First-principles data

According to DFT (LDA), a neutral missing aluminum atom (v<sub>Al</sub>) (site 1 of 2) in MgAl<sub>3</sub>B<sub>8</sub> (space group Pmmm) (48-atom cell, from the pure elements) (remark: doubtful: it includes the strain energy of another functional's geometry) has an energy of formation of 1.03 eV.
At the r²SCAN+SOC level, a neutral missing selenium atom (v<sub>Se</sub>) (site 1 of 3) in Pb<sub>4</sub>SnSe<sub>5</sub> (space group C2/m) (30-atom cell, from the pure elements) (remark: doubtful: it includes the strain energy of another functional's geometry) shows an energy of formation of 2.09 eV.
According to DFT (LDA), a neutral missing tellurium atom (v<sub>Te</sub>) (site 1 of 4) in MoSeTe (space group Cm) (24-atom cell, from the pure elements) (remark: doubtful: it includes the strain energy of another functional's geometry) has an energy of formation of 2.74 eV.
At the PET-OMat-S (machine-learned potential) level, neutral ruthenium on the yttrium site (Ru<sub>Y</sub>) in YRu<sub>2</sub>Si<sub>2</sub> (space group I4/mmm) (25-atom cell, from the pure elements) shows an energy of formation of 4.49 eV.
According to revPBE+D3(BJ), a neutral missing carbon atom (v<sub>C</sub>) (site 1 of 2) in 4H-SiC (32-atom cell, C-rich) (remark: doubtful: it includes the strain energy of another functional's geometry) has an energy of formation of 4.50 eV.
According to DFT-r2SCAN, a neutral missing sulfur atom (v<sub>S</sub>) (site 1 of 2) in Cd<sub>3</sub>SSe<sub>2</sub> (space group Cm) (36-atom cell, from the pure elements) has an energy of formation of 3.13 eV.
According to SevenNet-0 (machine-learned potential), a neutral missing oxygen atom (v<sub>O</sub>) (next to 1 Cu and 3 Ga) in ordered CuIn<sub>0.5</sub>Ga<sub>0.5</sub>O<sub>2</sub> (space group P-3m1) (32-atom cell, from the pure elements) has an energy of formation of 3.98 eV.
At the DFT-PBE level, a neutral H interstitial in GaAl2PAs2 (space group Pm) (24-atom cell, from the pure elements) shows an energy of formation of 1.68 eV.